Calculations on cubic CdYLa6 (space group Fm-3m) with PBEsol yield a bulk elastic modulus of 35 GPa.
With linear response in r²SCAN, we obtain for trigonal GaMg6Si2 (space group P-3m1) (spin-orbit: if heavy) an electron-phonon coupling constant λ of 0.23.
With r2SCAN, we obtain for hexagonal Tc3BaN6 (space group P-62m) an E_f of -0.35 eV atom⁻¹.
Calculations on trigonal Mn2CoCsO6 (space group P-31m) (temperature: 300) with Boltzmann equation in PET-OMat, on a structure that the potential relaxed and DFT didn't (remark: without scattering by spins) yield a mean phonon thermal conductivity κph at room temperature from the Peierls-Boltzmann equation with a learned interatomic potential of 27.40 W/(m·K), a κph at room temperature along the most thermally conductive direction, from the BTE using a machine learning potential (MLP) of 40.66 W/(m·K), a Boltzmann-transport lattice thermal conductivity κl along the poorest-conducting direction at room temperature from a machine-learned force field of 0.88 W/(m·K), a ratio of largest to smallest principal lattice thermal conductivity at room temperature from the phonon Boltzmann equation with a machine-learnt potential of 46.04, an orientation-averaged phonon thermal conductivity at room temperature excluding phonon-isotope scattering (BTE with MLIP force constants) of 27.44 W/(m·K) and a phonon thermal conductivity along a at room temperature from the BTE with MLIP force constants of 40.66 W/(m·K).